Calculated properties

Compound & Space group & System & Functional & r_min(W–S), charge state q = 0 [Å] & off-centre displacement of the W atom at charge 0 [Å] & r_min(W–S), charge state q = -1 [Å] & off-centre displacement of the W atom at charge -1 [Å] \\
\hline
zinc-blende ZnS & F-43m & tungsten atom occupying a zinc lattice site (WZn) & DD-RSH-CAM & 2.38 & 0.12 & 2.39 & 0.39 \\